Calculated properties

CsKAuAs (P21/m, no. 11), pressure: 2 GPa by r²SCAN (remark: doubtful) -> static εr 10.5